Compound; Symmetry; Case; Method; Remark; Result
Sn4Zn4Te3Se5; #8; -; MACE-MPA-0 (machine-learned potential); doubtful: it includes the strain energy of another functional's geometry; energy measured from that of the Cmm2 ordering with an unlike-pair fraction of 58% -12.28 meV atom⁻¹
CoNi3Pd4; #160; -; PBEsol; -; volume per atom 13 Å³ per atom
Sr2Bi2O7; #12; using the Sr2V2O7 cell parameters; HSE06; -; "calculated min. direct gap 2.501 eV; directional harmonic mean hole mass ⟨1/m_h*⟩⁻¹ 0.851 m0"
ScNbO4 (scandium orthoniobate); #115; using the YNbO4 cell parameters; PBEsol+DMFT; -; "maximum PM-phase persistent d-shell moment 0.000 μ_B; maximum equal-time d-shell moment 1.344 μ_B"
Pb2Zr3O8; C2/m; -; r²SCAN; -; "mass per unit volume 6.510 g/cm^3; average distance from each atom to its closest neighbor 2.133 Å; lattice parameter a 12.31 Å; lattice parameter b 6.492 Å; c lattice constant 5.557 Å; conventional unit-cell parameter β 110.3 deg"
Rb3TaTe4; #217; -; BEEF-vdW; -; enthalpy of formation -0.8 eV per atom
WMn2Ge; #123; -; PBEsol+DMFT; -; "maximum PM-phase persistent d-shell moment 0.221 μ_B; maximum equal-time d-shell moment 1.908 μ_B; quasiparticle mass renormalisation 1.315"
Ti2V2Si4As3P; I4mm; -; MS1; -; density of states within about 0.4 eV of the Fermi energy 0.339 states/eV per atom